gaseous c-C5F10⁺, doublet, cation of: decafluorocyclopentane
functional: ωB97X-D3(BJ)
lowest Hirshfeld partial charge on any F atom: -0.05 e
most positive stockholder (Hirshfeld) charge of any F atom: 0.05 e
lowest Hirshfeld partial charge on any C atom: 0.14 e
most positive stockholder (Hirshfeld) charge of any C atom: 0.25 e
minimum Hirshfeld spin population on any F atom: 0.00
highest fluorine atomic spin population (Hirshfeld): 0.09

gaseous (SiF3)2O⁻, doublet, anion of: hexafluorodisiloxane
functional: ωB97X-D3(BJ)
remark: the ion is at best metastable
lowest Hirshfeld partial charge on any F atom: -0.30 e
most positive stockholder (Hirshfeld) charge of any F atom: -0.22 e
lowest Hirshfeld partial charge on any Si atom: 0.32 e
most positive stockholder (Hirshfeld) charge of any Si atom: 0.57 e
q_Hirshfeld(O): -0.40 e
minimum Hirshfeld spin population on any F atom: 0.01

gaseous CF3OCF=CF2, name: perfluoro(methyl vinyl ether)
functional: ωB97X-D3(BJ)
lowest Hirshfeld partial charge on any F atom: -0.06 e
most positive stockholder (Hirshfeld) charge of any F atom: -0.04 e
lowest Hirshfeld partial charge on any C atom: 0.07 e
most positive stockholder (Hirshfeld) charge of any C atom: 0.29 e
q_Hirshfeld(O): -0.14 e

gaseous CF3COOH⁻, doublet, anion of: trifluoroacetic acid
functional: ωB97X-D3(BJ)
remark: the ion is at best metastable
lowest Hirshfeld partial charge on any F atom: -0.15 e
most positive stockholder (Hirshfeld) charge of any F atom: -0.13 e
lowest Hirshfeld partial charge on any C atom: -0.10 e
most positive stockholder (Hirshfeld) charge of any C atom: 0.13 e
total Hirshfeld charge of the OH moiety: -0.17 e
Hirshfeld atomic charge of the O with no bonds to H: -0.46 e

gaseous CF3OCHF2, name: difluoromethyl trifluoromethyl ether
functional: ωB97X-D3(BJ)
lowest Hirshfeld partial charge on any F atom: -0.08 e
most positive stockholder (Hirshfeld) charge of any F atom: -0.06 e
total Hirshfeld charge of the CH moiety: 0.26 e
q_Hirshfeld(O): -0.16 e
Hirshfeld atomic charge of the C with no bonds to H: 0.29 e

gaseous c-C5F10⁻, doublet, anion of: decafluorocyclopentane
functional: ωB97X-D3(BJ)
lowest Hirshfeld partial charge on any F atom: -0.13 e
most positive stockholder (Hirshfeld) charge of any F atom: -0.12 e
per-atom C Hirshfeld charge: 0.05 e
minimum Hirshfeld spin population on any F atom: 0.03
highest fluorine atomic spin population (Hirshfeld): 0.05
Hirshfeld spin on each C: 0.11

gaseous C2F5Br⁺, doublet, cation of: bromopentafluoroethane
functional: ωB97X-D3(BJ)
lowest Hirshfeld partial charge on any F atom: -0.03 e
most positive stockholder (Hirshfeld) charge of any F atom: 0.04 e
per-atom C Hirshfeld charge: 0.22 e
q_Hirshfeld(Br): 0.54 e
minimum Hirshfeld spin population on any F atom: 0.00
highest fluorine atomic spin population (Hirshfeld): 0.01

gaseous CF3CHF, name: 1,2,2,2-tetrafluoroethyl radical
functional: ωB97X-D3(BJ)
lowest Hirshfeld partial charge on any F atom: -0.09 e
most positive stockholder (Hirshfeld) charge of any F atom: -0.05 e
total Hirshfeld charge of the CH moiety: 0.10 e
Hirshfeld atomic charge of the C with no bonds to H: 0.19 e
minimum Hirshfeld spin population on any F atom: 0.04
highest fluorine atomic spin population (Hirshfeld): 0.14